Simulation summary

compound, space group, case, theory, remark, substitution energy E_sub [eV]
AuCu4Zn4, I4/mmm, "In substituting for Zn, 1 in 12", DFT-r2SCAN, doubtful, 0.55
In2Hf, "P4/mmm, #123", "Sn_In defect, 1 of 16 replaced", DFT-PBEsol, -, -0.40
LiO8, "P-1, #2", "K_Li defect, 1 of 4 replaced", PET-OMat-S (machine-learned potential), doubtful: it includes the strain energy of another functional's geometry, -0.51
Al3Ru2, "I4/mmm, #139", "Co_Ru defect, 1 of 10 replaced", MACE-MPA-0 (machine-learned potential), -, 0.61
Al2Rh6B, "Fm-3m, #225", "In_Al defect, 1 of 8 replaced", OFR2, doubtful: it includes the strain energy of another functional's geometry, 0.84
ScAg2In4, P4/mmm, "Zn substituting for In, 1 in 16", PET-MAD-S 1.6 (machine-learned potential), -, 0.20
ZnTe, F-43m, "Na substituting for Zn, 1 in 16", MACE-MPA-0 (machine-learned potential), -, -0.14
SnAu3La3Mg2, "Amm2, #38", "Ag_Mg defect, 1 of 8 replaced", PET-MAD-S 1.6 (machine-learned potential), -, 0.43
PtBa2Si, "Amm2, #38", "Sr_Ba defect (next to 6 Ba, 3 Pt and 4 Si), 1 of 16 replaced", DFT (LDA), doubtful: it includes the strain energy of another functional's geometry, -0.04
BiAg5Ba2S6, "C2/m, #12", "P_S defect (next to 1 Ag, 3 Ba and 2 Bi), 1 of 18 replaced", PET-MAD-S 1.6 (machine-learned potential), -, 1.66
Sc8As4S3, "C2/m, #12", "Zr_Sc defect (next to 2 As and 3 S), 1 of 16 replaced", vdW-DF2, doubtful: it includes the strain energy of another functional's geometry, 0.92
AlCdAsSe, "R3m, #160", "Hg_Al defect, 1 of 7 replaced", PET-OMat-S+D3(BJ) (machine-learned potential), -, 1.56
Pt4SSe5Te2, P3m1, "I substituting for Te (site 1 of 2), 1 in 6", optB88-vdW, doubtful: it includes the strain energy of another functional's geometry, 0.26
GaInSb2, "I-42d, #122", "Zn_In defect, 1 of 8 replaced", r2SCAN+rVV10, -, 0.46
GdSeO3Cl, "Pnma, #62", "N_O defect (2-fold site), 1 of 12 replaced", rMS-RPBEl, doubtful: it includes the strain energy of another functional's geometry, 4.61
Al12Cu3Ag, "Fmmm, #69", "Li_Cu defect (next to 4 Ag and 8 Al), 1 of 6 replaced", TM, doubtful: it includes the strain energy of another functional's geometry, -0.07